Simulation summary

formula; symmetry; theory; G [GPa]; Young's modulus E [GPa]
calcium nickel zinc arsenide Ca6Ni2Zn3As6; P-62m, No. 189; r2SCAN+rVV10; 30; 76